r²SCAN run on MnRhAs (P-62m, No. 189) finished: magnetic moment = 0.00 μB/atom
r2SCAN+rVV10 run on CaMnSe2 (R-3m, No. 166) finished: magnetic moment = 0.00 μB/atom
r²SCAN run on ScAu8 (I4/mmm, No. 139) finished: magnetic moment = 0.00 μB/atom
r²SCAN run on YTa3N6 (Ia-3, No. 206) finished: magnetic moment = 0.00 μB/atom
r²SCAN run on alpha-triberyllium dinitride finished: magnetic moment = 0.00 μB/atom
r2SCAN+rVV10 run on MgIn2Se2S2 (R-3m, No. 166) finished: magnetic moment = 0.00 μB/atom
HSE run on Ca4H6O (P6_3mc, No. 186) finished: magnetic moment = 0.00 μB/atom
r2SCAN+rVV10 run on ordered In0.75Al0.25As (P-43m, No. 215) finished: magnetic moment = 0.00 μB/atom
r2SCAN+U run on iron(II) pyrophosphate (Fe2P2O7) (P2_1/c, No. 14) finished: magnetic moment = 0.00 μB/atom
r²SCAN run on Ba5Ru2O10 (P63/mmc) finished: magnetic moment = 0.00 μB/atom
r²SCAN run on BaBi2O4 (C2/m, No. 12) finished: magnetic moment = 0.00 μB/atom
r2SCAN+rVV10 run on BeCdSn2P4 (I-4, No. 82) finished: magnetic moment = 0.00 μB/atom